amorphous Al2O3 with 7.2 OH per nm², reaction C3H9Si* + H2 → C3H10Si + H* at a full inhibitor layer of hexamethyldisilazane (bound by SiMe3(NHSiMe3) + H* → SiC3H9* + SiC3H11N; 2.7 per nm²), 1.11 nm² cell by r2SCAN+rVV10 (remark: one patch of a glass that a learned potential made; the slab has a lower form) -> transition-state Bader charge of the reacting O atom -1.56 e, transition-state Bader charge of the reacting Si atom 2.99 e
amorphous SiO$_{2}$ surface bearing 4.1 OH groups per nm², reaction O-H* + MoOCl4 → O-MoOCl3* + HCl at a full inhibitor layer of (dimethylamino)trimethylsilane (bound by SiMe3(NMe2) + H* → SiC3H9* + C2H7N; 2.8 per nm²), less one molecule per cell,, in-plane cell area 1.45 nm² by r2SCAN+rVV10 (remark: one patch of a glass that a learned potential made; the slab has a lower form) -> transition-state Bader charge of the reacting O atom -1.38 e, transition-state Bader charge of the reacting H atom 0.54 e, transition-state Bader charge of the reacting Mo atom 2.49 e, transition-state Bader charge of the reacting Cl atom -0.59 e
(0001) surface of wurtzite CoO bearing 5.7 bridging OH groups per square nanometre, representing cobalt native oxide, reaction Mo(CO)6 → Mo(CO)5* + CO, in-plane cell area 1.40 nm² by r2SCAN+rVV10 -> transition-state Bader charge of the reacting O atom -1.22 e, transition-state Bader charge of the reacting Mo atom 1.48 e, transition-state Bader charge of the reacting C atom 0.83 e
amorphous HfO2 with 6.7 OH per nm², reaction O-[C3H9Si]* + Hf(NEtMe)4 → O-Hf(NEtMe)3* + [C3H9Si]NEtMe (Hf(NEtMe)4 = tetrakis(ethylmethylamido)hafnium) at a full inhibitor layer of (dimethylamino)trimethylsilane (bound by SiMe3(NMe2) + H* → SiC3H9* + C2H7N; 2.5 per nm²), 1.19 nm² cell by r2SCAN+rVV10 (remark: one patch of a glass that a learned potential made) -> transition-state Bader charge of the reacting O atom -1.39 e, transition-state Bader charge of the reacting Si atom 3.07 e, transition-state Bader charge of the reacting Hf atom 2.46 e, transition-state Bader charge of the reacting N atom -1.26 e